First-principles data

crystal	symmetry	case	theory	density of electronic states g(E) within roughly 0.2 eV on either side of the Fermi level [states/eV per atom]
Hf2ZrCo	Cmc21	-2.4% uniaxial strain along [100], other dimensions held	r2SCAN-L	1.164
VNbWRu<sub>3</sub>	P4mm	-	OFR2	0.914
HfNiGe	P4/nmm	on the lattice of TaNiGe	DFT (r2SCAN)	0.472
TaCu<sub>2</sub>Al<sub>5</sub>	I4/mmm	-	hybrid DFT (HSE06)	0.306
Zn<sub>2</sub>SiAs<sub>3</sub>	Cm	-	MVS	0.172
Ca<sub>3</sub>ScAu<sub>4</sub>	P4/mmm	-3% biaxial strain in the (001) plane	r2SCAN-L	0.708
PbZn<sub>4</sub>S<sub>5</sub>	I4/mmm	-	DFT (r2SCAN)	0.086
SnCd<sub>2</sub>S<sub>2</sub>Se	I4mm	+1.5% biaxial strain in the (110) plane, other dimensions held	DFT (LDA)	0.167